DFT results

La3BiO (R-3m), B substituting for O, 1 in 7
functional: r²SCAN
lattice constant a: 7.235 Å
lattice constant c: 8.831 Å
mean distance from the doped site to its 6 nearest neighbours: 2.608 Å
change in volume per atom: 2.309 %